DFT results

1. SnSi4C5 (R3m): r2SCAN meta-GGA computed width of the largest electronic gap close to EF 1.347 eV, computed energy gap between occupied and unoccupied states 1.347 eV
2. Si6CSn2Ge3 (Cm): SevenNet-0 (machine-learned potential) V/N 21 A^3/atom
3. TiMo (Cmmm), (010) surface, 13.8 Å film: r2SCAN meta-GGA electronic density of states near the Fermi level (within about 0.2 eV) 1.060 states/eV per atom
4. Hf2ZrS2Se4 (Cm), ultrathin sheet, 1 ML: r2SCAN+rVV10 (remark: doubtful) electron affinity (EA) 5.0 eV
5. palladium nickel germanide PdNiGe2 (P21/m), (010) face, 7.1 Å thick film: PET-OMat-S (machine-learned potential) surface energy σ 1.1 J/m2
6. wurtzite boron nitride, neutral boron vacancy, B-rich chemical potentials, 48 atoms per supercell, biaxial ε∥ = +2.4% in (0001): SevenNet-l3i5+D3(BJ) (machine-learned potential) E_f 8.0 eV
7. Ge4Te3S (Pm-3m): MACE-MPA-0 (machine-learned potential) ΘD (elastic) 271.6 K
8. Sc2Te3 (scandium sesquitelluride) (R-3m), ultrathin sheet, 3-layer: vdW-DF-cx electron affinity (EA) 4.9 eV
9. theta-Al2O3 (C2/m), (100) surface, 5.8 Å film: PBE0@PBE computed band gap 6.7 eV; vs observed: bulk Al2O3 (θ, C2/m): band gap 7.4 eV
10. β-trisilicon tetranitride (0001), 5.9 Å thick film: PBEsol+D3 VBM depth below vacuum 6.1 eV
11. elemental silicon-I (001), 9.6 Å layer with hydrogen surface passivation: HSE06@PBE computed band gap 2.0 eV; vs observed: bulk Si (diamond, Fd-3m): band gap 1.14 eV
12. rock-salt zirconium mononitride (001) (Fm-3m), 11.5 Å thick film: DFT (PBE) surface energy σ 1.4 J/m2